First-principles data

According to r2SCAN+rVV10, the reaction Si-O + HBr → Si-Br + H-O of one molecule with one Si-O bond in Si32P4O74 model of phosphosilicate glass with one phosphorus atom per eight silicon atoms (at one typical 1.61 Å bond of the attacked SiO4 unit, leaving O shared by 2 Si with a bond angle of 158°, molecule adjacent prior to reaction) (remark: the glass is a bond-switching model) has a Si···O separation of the attacked centre and the leaving atom of 1.61 Å, a Si–Br_mol distance at the attacked Si of 3.99 Å, a r(Br_mol···H_transferred) of 1.44 Å and an O(leaving)–H(transferred) distance of 3.97 Å.